{"formula": "AgCa2YS4", "sg": "Cmmm", "xc": "r²SCAN", "cell volume per atom [A^3/atom]": 22.4}
{"formula": "Rb2InCrBr6", "sg": "P-1", "xc": "r²SCAN", "cell volume per atom [A^3/atom]": 33.6}